[r²SCAN] ordinary Si-Si bond with an additional fluorine atom close to the interface between SiO2 and Si0.5Ge0.5(001) coherently strained to Si, within Si0.5Ge0.5, 1.6 Å from interface no. 1 (remark: one site in one model; its depth differs with its charge; not checked against measurements): binding energy (positive if bound) relative to interstitial F 8.4 Å into the Si0.5Ge0.5 (Fermi level at mid-gap of Si0.5Ge0.5) = 1.18 eV, binding energy (positive if bound) relative to interstitial F 8.4 Å into the Si0.5Ge0.5 (Fermi level at the CBM of Si0.5Ge0.5) = 1.18 eV